KCu2NbS4 (Ama2, #40) was studied in HSE06, where its computed band gap E_g equals 2.7 eV.
Within r2SCAN, CmTaO4 (C2/c, #15) is found to have a ΔE_f of -3.4 eV per atom.
Cs3AcV2O8 (P-3m1, #164) was studied in DD-r²SCANH with spin-orbit coupling, where its E_g^dir − E_g (DD-r2SCANH) equals 0.00 eV.
CoPSe (Pca2_1, #29) was studied in HSE06, where its computed E_g (direct) equals 2.10 eV.
PbBiO2I (I4mm) was studied in r²SCAN+rVV10, where its mean atomic volume equals 22 A^3/atom.
BaZn2 (Imma) (compare: mixture) was studied in LDA, where its computed Kohn–Sham gap in the local-density approximation (LDA) equals 0.00 eV.
Sc2Co3Al (P63/mmc) was studied in r2SCAN, where its maximum local magnetic moment equals 1.63 Bohr magnetons, its volume magnetization μ_0M equals 0.49 T, its magnitude of the spin polarisation of the Fermi-level density of states equals 48 % and its energetic preference for ferromagnetism over the lowest-lying alternative ordering equals 6 meV per magnetic atom.
Within PBE, BaZr(BO3)2 (R-3c, #167) is found to have a crystal density of 4.26 g/cc, a decomposition energy ΔE_d (compound minus competing phases) of -24 meV atom⁻¹ and a cohesive energy of 6.87 eV per atom.
Within r²SCAN+D4, PI4Cl3 (P2_1/m, #11) is found to have a ΔE_f of -0.4 eV per atom.
ScTa4C5 (I4/m, #87) was studied in PBE, where its crystal density equals 12.15 g/cc, its cohesive energy equals 8.28 eV per atom and its density of states at the Fermi level equals 0.25 per eV per atom.
Within r2SCAN, α-AlF3 (R-3c, #167) is found to have a r2SCAN electronic dielectric constant of 1.93.
Within G0W0@HSE06, perovskite KNiF3 is found to have a minimum spin-conserving direct band gap (HSE06+G0W0) of 8.84 eV, a spin splitting of the conduction band edge (HSE06+G0W0) of 0.00 eV, a G0W0 quasiparticle band gap with an HSE06 starting point of 8.83 eV and a VBM exchange splitting ΔE_ex (G₀W₀/HSE06) of 0.00 eV. Measurements on it find a band gap of 6.2 eV (cubic perovskite, approximate value).
Lu2ThO4F2 (P-3m1) (element: Th) was studied in PBEsol, harmonic, where its PBEsol rms displacement of Th along one axis at 298 K equals 0.055 Å.
CrW3N6 (C2/m, #12) was studied in r2SCAN, where its ΔE_f equals -0.6 eV per atom.
Within r²SCAN+U+rVV10, KLiMn2O4 (Pmn21) is found to have a magnetic moment per atom of 0.0 μ_B/atom.
Within r2SCAN, Na2Cu2Si2O7 (C2, #5) is found to have a crystal density of 3.64 g/cc and a cohesive energy of 5.05 eV per atom.